Calculated properties

ZrCo2SiB (space group I4mm, #107) was studied in r²SCAN, where its elastic constant C11 equals 382 GPa, its elastic constant C12 equals 155 GPa, its elastic constant C13 equals 145 GPa, its elastic constant C33 equals 338 GPa, its elastic constant C44 equals 161 GPa and its elastic constant C66 equals 186 GPa.